Task: estimate the r2SCAN meta-GGA result for Ni13Pd2 in P-1.
Answer: elastic shear modulus 65 GPa and modulus of elasticity 175 GPa

Q: What does r2SCAN meta-GGA give for Ba3MgAs2F2 in P-1?
A: The elastic shear modulus is 17 GPa and the modulus of elasticity is 45 GPa.

Task: estimate the r2SCAN+U result for NiPtO3 in R3c.
Answer: elastic shear modulus 97 GPa and modulus of elasticity 254 GPa

Q: What does r2SCAN+rVV10 give for BaHgSe2 in Pmc21?
A: The elastic shear modulus is 17 GPa and the modulus of elasticity is 45 GPa.

Task: estimate the r2SCAN meta-GGA result for AlSi4C4N in Pmn21.
Answer: elastic shear modulus 184 GPa and modulus of elasticity 433 GPa

Task: estimate the r2SCAN meta-GGA result for K3Ca12Bi4Se3Br9 in R32.
Answer: elastic shear modulus 16 GPa and modulus of elasticity 41 GPa

Task: estimate the r2SCAN+rVV10 result for Y5Ge4Se14 in C2/m.
Answer: elastic shear modulus 14 GPa and modulus of elasticity 35 GPa

Q: What does r2SCAN meta-GGA give for KNaNi2Rh2AlSi3 in P4mm?
A: The elastic shear modulus is 28 GPa and the modulus of elasticity is 68 GPa.

Task: estimate the DFT (PBEsol) result for KY4In2N3 in R-3m.
Answer: elastic shear modulus 39 GPa and modulus of elasticity 99 GPa

Task: estimate the r2SCAN meta-GGA result for Y8Zr4Co5Al in Immm.
Answer: elastic shear modulus 33 GPa and modulus of elasticity 86 GPa

Q: What does r2SCAN meta-GGA give for BeAl2SiO6 in Pna21?
A: The elastic shear modulus is 169 GPa and the modulus of elasticity is 413 GPa.

Q: What does r2SCAN+rVV10 give for BiMg3I3 in I4132?
A: The elastic shear modulus is 15 GPa and the modulus of elasticity is 39 GPa.

Task: estimate the r2SCAN meta-GGA result for Li3LaSb2 in P-3m1.
Answer: elastic shear modulus 32 GPa and modulus of elasticity 78 GPa

Q: What does r2SCAN meta-GGA give for TiW8 in I4/mmm?
A: The elastic shear modulus is 144 GPa and the modulus of elasticity is 372 GPa.

Task: estimate the r2SCAN+rVV10 result for Al16O23 in P1.
Answer: elastic shear modulus 134 GPa and modulus of elasticity 336 GPa

Q: What does r2SCAN meta-GGA give for Co2Zn in I4/mmm?
A: The elastic shear modulus is 73 GPa and the modulus of elasticity is 191 GPa.

Q: What does r2SCAN+rVV10 give for GeNb2Te4 in P21/c?
A: The elastic shear modulus is 25 GPa and the modulus of elasticity is 62 GPa.

Task: estimate the r2SCAN meta-GGA result for Mg4Sn5O14 in P-1.
Answer: elastic shear modulus 78 GPa and modulus of elasticity 199 GPa

Task: estimate the r2SCAN meta-GGA result for Th4CN3 in R-3m.
Answer: elastic shear modulus 89 GPa and modulus of elasticity 228 GPa

Task: estimate the r2SCAN meta-GGA result for K2Mg5B4N8 in C2/c.
Answer: elastic shear modulus 14 GPa and modulus of elasticity 40 GPa

Q: What does r2SCAN meta-GGA give for GdBO3 in R-3c?
A: The elastic shear modulus is 52 GPa and the modulus of elasticity is 139 GPa.

Task: estimate the r2SCAN meta-GGA result for Ag5Ga6O12 in I-4.
Answer: elastic shear modulus 18 GPa and modulus of elasticity 50 GPa

Q: What does r2SCAN+rVV10 give for Ce2BiO6 in I4/mmm?
A: The elastic shear modulus is 71 GPa and the modulus of elasticity is 189 GPa.

Task: estimate the r2SCAN meta-GGA result for K3Cu3W2S7 in P21.
Answer: elastic shear modulus 11 GPa and modulus of elasticity 28 GPa